Computed values

Compound  System  Method  Remark  Result
single hydrogen atom at an oxygen vacancy site in amorphous In-Ga-Zn oxide, cation ratio In:Ga:Zn = 1:1:4  E_F at the CBM, chemical potentials referenced to ½O₂ and ½H₂  HSE06  a learned potential made the glass; not checked against measurements  standard deviation over sites of the formation energy (charge +1) 0.34 eV
an O vacancy holding two H in amorphous Ga-Zn oxide (Ga:Zn = 1:5)  Fermi level at the conduction band minimum, against ½O2 and ½H2  HSE06  a learned potential made the glass; not checked against measurements  standard deviation over sites of the formation energy (charge +2) 0.34 eV; standard deviation over sites of the formation energy (charge 0) 0.63 eV
interstitial O in amorphous InGaZnO4 of low density (4.75 g/cm³)  Fermi level at the conduction band minimum, against ½O2  HISS  a learned potential made the glass; not checked against measurements, and a related check on crystals missed  standard deviation over sites of the formation energy (charge 0) 0.22 eV; standard deviation over sites of the formation energy (charge -2) 0.39 eV
F interstitial in amorphous In-Zn-O (In:Zn = 1:3)  Fermi energy at E_C, chemical potential set by ½F₂  HSE06  a learned potential made the glass; not checked against measurements  standard deviation over sites of the formation energy (charge -1) 0.20 eV
interstitial hydrogen in amorphous indium gallium zinc oxide (In:Ga:Zn = 2:1:3)  Fermi energy at E_C, chemical potential set by ½H₂  r2SCAN  a learned potential made the glass; not checked against measurements; some of its traps are shallow in r2SCAN, and may ionise in a larger cell  standard deviation over sites of the formation energy (charge -1) 0.40 eV
an O vacancy in amorphous In2O3  Fermi level at the conduction band minimum, against ½O2  DD-PBE0  a learned potential made the glass; not checked against measurements; some of its traps are shallow in r2SCAN, and may ionise in a larger cell  standard deviation over sites of the formation energy (charge 0) 0.33 eV
interstitial chlorine in amorphous indium gallium zinc oxide (In:Ga:Zn = 5:1:3)  Fermi energy at E_C, chemical potential set by ½Cl₂  r2SCAN  a learned potential made the glass; not checked against measurements  standard deviation over sites of the formation energy (charge -1) 0.40 eV
substitutional F on the O site in amorphous In-Zn-O (In:Zn = 2:1)  E_F at the CBM, chemical potentials referenced to ½F₂ and ½O₂  HISS  a learned potential made the glass; not checked against measurements; only 8 of 16 sites gave a value; the sites that gave a value needn't be typical; some sites trap no further electrons; some of its traps are shallow in r2SCAN, and may ionise in a larger cell  standard deviation over sites of the formation energy (charge -1) 0.61 eV
V_O defect in amorphous In-Ga-Zn oxide, In/Ga/Zn = 10/1/1  Fermi energy at E_C, chemical potential set by ½O₂  HSE06  a learned potential made the glass; not checked against measurements  standard deviation over sites of the formation energy (charge +2) 0.65 eV
Cl interstitial in amorphous In-Zn-O (In:Zn = 5:1)  Fermi energy at E_C, chemical potential set by ½Cl₂  r2SCAN  a learned potential made the glass; not checked against measurements  standard deviation over sites of the formation energy (charge -1) 0.45 eV
substitutional F on the O site in amorphous In-Ga-O (In:Ga = 1:2)  E_F at the CBM, chemical potentials referenced to ½F₂ and ½O₂  HISS  a learned potential made the glass; not checked against measurements; some sites trap no further electrons; some of its traps are shallow in r2SCAN, and may ionise in a larger cell  standard deviation over sites of the formation energy (charge -1) 0.74 eV
V_O defect in amorphous In-Ga-Zn oxide, In/Ga/Zn = 2/1/1  Fermi energy at E_C, chemical potential set by ½O₂  r2SCAN  a learned potential made the glass; not checked against measurements  standard deviation over sites of the formation energy (charge +2) 0.69 eV
oxygen vacancy in amorphous Ga₂O₃  Fermi energy at E_C, chemical potential set by ½O₂  HSE06  a learned potential made the glass; not checked against measurements  standard deviation over sites of the formation energy (charge +2) 0.74 eV; standard deviation over sites of the formation energy (charge 0) 0.36 eV
substitutional N on the O site in amorphous In-Ga-O (In:Ga = 2:1)  E_F at the CBM, chemical potentials referenced to ½N₂ and ½O₂  DD-PBE0  a learned potential made the glass; not checked against measurements, and a related check on crystals missed  standard deviation over sites of the formation energy (charge +1) 0.55 eV; standard deviation over sites of the formation energy (charge -1) 0.24 eV
F on O's site in amorphous In-Ga oxide (In:Ga = 3:1)  Fermi level at the conduction band minimum, against ½F2 and ½O2  r2SCAN  a learned potential made the glass; not checked against measurements; some sites trap no further electrons  standard deviation over sites of the formation energy (charge +1) 0.39 eV
interstitial fluorine in amorphous indium gallium zinc oxide (In:Ga:Zn = 3:1:1)  Fermi energy at E_C, chemical potential set by ½F₂  HISS  a learned potential made the glass; not checked against measurements  standard deviation over sites of the formation energy (charge -1) 0.25 eV